r2SCAN meta-GGA predicts that Ca2MgZn2 [Cmmm] has an unscreened free-carrier plasma energy ħω_p of 5.06 eV, a lowest of the three principal unscreened plasma energies of 3.74 eV, an energy of the lowest-lying plasmon of 10.79 eV, a plasmonic quality factor −ε1/ε2 at 633 nm of 0.99, a total solar absorptance of an opaque surface of 25 % and a daylight transmission at 10 nm thickness of 42 %.
r2SCAN meta-GGA gives NbCo₆Al₅ [Cmmm] a shear modulus μ of 114 GPa, an elastic modulus of 282 GPa, a Poisson's ratio of 0.24, a mass density of 6.69 g/cm3, a bulk modulus B of 178 GPa and a universal elastic anisotropy index of 0.25.